Compound	Symmetry	Method	K0 [GPa]
Ti5VC3	C2/m	r²SCAN	141